{"formula": "low-cristobalite SiO2(101) (single-silanol coverage: 4.9 nm⁻²)", "case": "band of the Si-O stretch of OH bonded to Si (mixed with the bend of OH bonded to Si; motion of the slab's own bonds; 9 modes per cell) at the reacting site before the step O-H* + Hf(OMe)4 → O-Hf(OMe)3* + MeOH, lateral cell size 1.6 nm²", "xc": "r2SCAN+rVV10", "remark": "such values missed their lab check in r2SCAN+rVV10", "harmonic wavenumber of the band's lowest mode [cm-1]": 889, "harmonic wavenumber of the band's highest mode [cm-1]": 957, "harmonic wavenumber (as seen by a field normal to the surface) [cm-1]": 931, "harmonic wavenumber (as seen by a field parallel to the surface) [cm-1]": 912}
{"formula": "β-Si3N4(0001) (NH2: 6.0 nm⁻², NH: 6.0 nm⁻²)", "case": "band of the antisymmetric C-H stretch of CH3 bonded to O (4 modes per cell) at the reacting site after the step N-H* + SiPh(OMe)3 → N-SiPh(OMe)2* + MeOH, lateral cell size 1.5 nm²", "xc": "r2SCAN+rVV10", "remark": "such values missed their lab check in r2SCAN+rVV10; the product may have lower forms", "harmonic wavenumber of the band's lowest mode [cm-1]": 3053, "harmonic wavenumber of the band's highest mode [cm-1]": 3081, "harmonic wavenumber (as seen by a field normal to the surface) [cm-1]": 3080, "harmonic wavenumber (as seen by a field parallel to the surface) [cm-1]": 3067}
{"formula": "clean Ru(0001) surface", "case": "band of the C-H stretch of CH bonded to two C and Ru (4 modes per cell) at the reacting site before the step C5H5* → C5H4* + H* (earlier: Cp is adsorbed alone), lateral cell size 1.0 nm²", "xc": "r2SCAN+rVV10", "remark": "such values missed their lab check in r2SCAN+rVV10", "harmonic wavenumber of the band's lowest mode [cm-1]": 3147, "harmonic wavenumber of the band's highest mode [cm-1]": 3169}
{"formula": "fully OH-passivated Si(111) (one group on each first-layer atom)", "case": "band of the Si-O stretch of OH bonded to Si (mixed with the motion of the slab's own bonds; the lower in wavenumber of 2 such; 7 modes per cell) at the reacting site before the step O-H* + HfCl4 → O-HfCl3* + HCl, lateral cell size 1.2 nm²", "xc": "r2SCAN+rVV10", "remark": "an idealized termination", "harmonic wavenumber of the band's lowest mode [cm-1]": 792, "harmonic wavenumber of the band's highest mode [cm-1]": 809}